DFT results

Sr2Ca3Pd2 in P-1 by PBEsol → density of states within about 0.4 eV of the Fermi level 0.552 states/eV per atom
TiPt6Ga in P4/mmm by AM05 → density of states within about 0.4 eV of the Fermi level 0.496 states/eV per atom